First-principles data

Q: What does GGA-PBEsol give for a (100) slab of CaKAs [No. 129] (10.1 Å film)?
A: The surface formation energy is 0.5 J m⁻².

Task: estimate the PBEsol+D3(BJ) result for CaBa3TeSe3 [No. 38].
Answer: computed band gap Eg 1.6 eV

Q: What does LAK give for the (110) surface of CaBiO2Cl [P21/m] (10.2 Å film)?
A: The E_vac − E_CBM is 2.9 eV.

Q: What does r²SCAN give for S substituting for F in FrRhF6 [R-3] (1 in 18)?
A: The total spin moment ms of the cell is 6.999 Bohr magnetons and the largest local spin magnetic moment μ_spin is 1.111 Bohr magnetons.

Task: estimate the GGA-PBEsol result for a (11-20) slab of NbAlCN [No. 156] (6.4 Å film).
Answer: E_vac − E_CBM 3.8 eV

Q: What does GGA-PBEsol give for a neutral missing oxygen atom (v_{O}) (next to 2 Ti) in SnTi2Ba3O9 [No. 164] (30-atom cell) (remark: doubtful: the moment doesn't fit the electron count, so bands are partly filled on this k-mesh)?
A: The total spin moment ms of the cell is 1.131 Bohr magnetons and the largest local spin magnetic moment μ_spin is 0.231 Bohr magnetons.

Task: estimate the r²SCAN result for the (10-10) surface of Li2IrSi3 [P63/mmc] (4.3 Å film).
Answer: work function 4.1 eV

Q: What does HISS give for a (11-20) slab of CrLiSe2 [No. 166] (7.3 Å film)?
A: The computed band gap Eg is 1.2 eV.

Task: estimate the r2SCAN+D4 result for a 2D slab of copper trifluoride (CuF3).
Answer: largest local spin magnetic moment μ_spin 1.205 Bohr magnetons

Task: estimate the MACE-MPA-0 (machine-learned potential) result for Zr substituting for Al in Fe3Al [Fm-3m] (1 in 8).
Answer: substitution energy E_sub 1.2 eV

Q: What does TASK give for the (001) surface of LiFeSn2O6 [C2/c] (11.0 Å film) (remark: not the ground state)?
A: The largest local spin magnetic moment μ_spin is 4.201 Bohr magnetons.

Q: What does GGA-PBEsol give for a (010) slab of ZnCd2S2Te [No. 44] (6.3 Å film)?
A: The E_vac − E_CBM is 4.1 eV.

Q: What does HSE06 give for GaAlIn8P6Sb4 [No. 5]?
A: The E_f is -0.3 eV/atom.

Q: What does DD-RSH-CAM give for Br substituting for O (site 1 of 2) in ScAlO3 perovskite [Pnma] (1 in 24) (remark: doubtful: the cell, or its vacuum, may be too small for this result)?
A: The computed widest DOS gap near the Fermi level EF is 4.783 eV, the computed E_LUMO − E_HOMO is 2.939 eV and the largest local spin magnetic moment μ_spin is 0.329 Bohr magnetons.

Q: What does GGA-PBEsol give for a (100) film of Ag4Al3 (about 11 Å thick ({211} on the underlying cubic axes)) (remark: doubtful)?
A: The mean density of states in a window of roughly ±0.2 eV centred on EF is 0.376 states/eV per atom.

Q: What does PBEsol+DMFT give for a bismuth substitutional on iron (Bi_{Fe}) in FeCu3S4 [No. 121] (1 in 4)?
A: The largest persistent d-electron local moment in the paramagnet is 2.807 Bohr magnetons and the max. d-shell μ_inst is 3.053 Bohr magnetons.